{"compound": "TiIr3", "space_group": "P63/mmc", "system": "(0001) surface, 8.8 Å film", "method": "HISS", "remark": "doubtful: it includes the strain energy of another functional's geometry", "surface energy σ [J/m2]": 2.86}
{"compound": "CuSi₂P₃", "space_group": "Cm", "method": "r²SCANh", "average volume per atom [Å³/atom]": 17.8}
{"compound": "lanthanum platinum nitride La₂PtN₂", "space_group": "Fmmm", "method": "vdW-DF3-opt1", "D(E) averaged from about 0.4 eV below to about 0.4 eV above E_F [states/eV per atom]": 0.191}
{"compound": "MgKSbBr₅Cl", "space_group": "P1", "method": "HSE", "average volume per atom [Å³/atom]": 34.8}
{"compound": "BiTaO4", "space_group": "P-1", "system": "C substituting for O (site 2 of 8), 3.12% C", "method": "HSE", "remark": "doubtful: two programs disagree under PBEsol", "largest local spin magnetic moment μ_spin [μ_B]": 1.147}
{"compound": "LiO2Cl", "space_group": "P42/ncm", "system": "sheet, 1 layer", "method": "evGW0@r²SCAN", "remark": "doubtful", "computed lowest direct bandgap [eV]": 7.711}
{"compound": "palladium nickel silicide Pd₂NiSi₄", "space_group": "C2/m", "method": "MACE-MPA-0 (machine-learned potential)", "average volume per atom [Å³/atom]": 14.9}
{"compound": "ZrSn2S2Se4", "space_group": "C2/m", "system": "sheet, 2 layers", "method": "rVV10", "CBM depth below vacuum [eV]": 5.87}
{"compound": "calcium copper oxide CaCu₂O₄", "space_group": "Pmna", "system": "substitutional phosphorus impurity at the oxygen site (P_O) (site 1 of 2), 1 out of 16", "method": "HSE", "⟨d_NN⟩ (dopant site, 2-fold coordination) [Å]": 1.508, "relative change in volume per atom [%]": 2.741}
{"compound": "Ti₃HfC₂As₂", "space_group": "P3m1", "system": "(112̄0) facet, 8.0 Å thick film", "method": "GGA-PBEsol", "D(E) averaged from about 0.2 eV below to about 0.2 eV above E_F [states/eV per atom]": 0.394}
{"compound": "Mo₃TiS₄Se₂Te₂", "space_group": "Cm", "method": "vdW-DF", "remark": "doubtful: it includes the strain energy of another functional's geometry", "Mo₂S₂SeTe–Ti₂S₂SeTe mixing energy (Pm endmembers as reference) [meV atom⁻¹]": 34.13}
{"compound": "intermetallic Fe₄Pt", "space_group": "I4/m", "system": "(110) facet, 9.2 Å thick film", "method": "HSE", "remark": "doubtful: it includes the strain energy of another functional's geometry", "surface energy σ [J/m2]": 2.18}
{"compound": "Ba2PdAu3Ga4", "space_group": "P-4m2", "system": "neutral Ga vacancy (site 1 of 3), 30-atom cell, from the pure elements", "method": "r²SCAN", "E_f [eV]": 0.93}
{"compound": "AuAsTe", "space_group": "C2/m", "system": "(100) facet, 17.7 Å thick film", "method": "DFT-LDA", "remark": "doubtful", "D(E) averaged from about 0.2 eV below to about 0.2 eV above E_F [states/eV per atom]": 0.368}
{"compound": "intermetallic LaAu", "system": "film with its surfaces parallel to the (001) planes, thickness ≈ 9 Å, Cu substituted for the outermost Au", "method": "r²SCAN", "work function Φ [eV]": 2.61}
{"compound": "Ti6CO2", "space_group": "Pnnm", "system": "neutral Ti vacancy (site 1 of 2), 36-atom cell", "method": "r²SCAN", "D(E) averaged from about 0.4 eV below to about 0.4 eV above E_F [states/eV per atom]": 0.682}